DFT results

monoclinic Ta2NbC3 in C2/m, B dopant on a C site (site 2 of 2), 1 out of 15 by PBEsol => energy of substitution 0.09 eV
rhombohedral TiHfCN in R3m, S dopant on a C site, 1 out of 7 by r²SCAN (remark: doubtful: it includes the strain energy of another functional's geometry) => energy of substitution 0.43 eV
MoSi2-type FeAl2 in I4/mmm, Ga dopant on an Al site, 1 out of 18 by PET-OMat-S (machine-learned potential) => energy of substitution 0.48 eV
Ca2CuO2Br2, S dopant on a Br site in a sheet, 1 out of 8 by PBEsol => energy of substitution 1.82 eV
trigonal GeSi2C2Sn in P3m1, P dopant on a C site (next to 4 Si), 1 out of 8 by r²SCAN => energy of substitution -1.05 eV
Li2NbBiO6 in R-3, Ti substituting for Bi, 1 in 4 by PBE => energy of substitution -5.53 eV
monoclinic zinc(II) sulfide in Cm, Cd dopant on a Zn site (site 5 of 5), 1 out of 15 by LDA (remark: doubtful: it includes the strain energy of another functional's geometry) => energy of substitution 0.72 eV
TaNbCN in R3m, Zr substituting for Nb, 1 in 7 by PBE (remark: doubtful: it includes the strain energy of another functional's geometry) => energy of substitution -1.19 eV
cubic germanium(IV) nitride in I-43d, O dopant on a N site, 1 out of 16 by MS2 (remark: doubtful: it includes the strain energy of another functional's geometry) => energy of substitution -0.51 eV
tetragonal MgCuAs in P4/nmm, Be dopant on a Cu site, 1 out of 8 by SevenNet-0 (machine-learned potential) => energy of substitution 0.38 eV
tetragonal Pb2CSe2 in I-4m2, P dopant on a C site, 1 out of 5 by SevenNet-0 (machine-learned potential) (remark: doubtful: it includes the strain energy of another functional's geometry) => energy of substitution -2.60 eV
orthorhombic GaAlN2 in Pmc21, B dopant on a Ga site, 1 out of 8 by RPBE (remark: doubtful: it includes the strain energy of another functional's geometry) => energy of substitution 0.17 eV